[GGA-PBE] monoclinic Ti2CrTe4 (space group C2/m): magnetization M = 0.40 μB/atom
[r²SCAN] cubic Sn3NiLa (space group Pm-3m): magnetization M = 0.00 μB/atom
[r2SCAN+rVV10] KLu(CO3)2 (space group C2/c): magnetization M = 0.00 μB/atom
[r²SCAN] α-NaFeO2-type SrHfN2 (space group R-3m): magnetization M = 0.00 μB/atom
[r2SCAN+rVV10] tetragonal SnCu2Tl2Se4 (space group P42/mcm): magnetization M = 0.00 μB/atom
[r²SCAN] K2NiVCl6 (space group P21/c): magnetization M = 0.10 μB/atom
[r²SCAN] tetragonal RuMnSb (space group P4/nmm): magnetization M = 1.41 μB/atom
[r²SCAN] RaFe4S7 (space group P1): magnetization M = 0.00 μB/atom
[r²SCAN] hexagonal ScCoTe (space group P63mc): magnetization M = 0.00 μB/atom
[r2SCAN+rVV10] monoclinic TaHfTe4 (space group C2/m): magnetization M = 0.00 μB/atom
[r²SCAN] hexagonal PtLuGe (space group P-62m): magnetization M = 0.00 μB/atom
[r2SCAN+U] monoclinic CoCsCl4 (space group P21/c): magnetization M = 0.33 μB/atom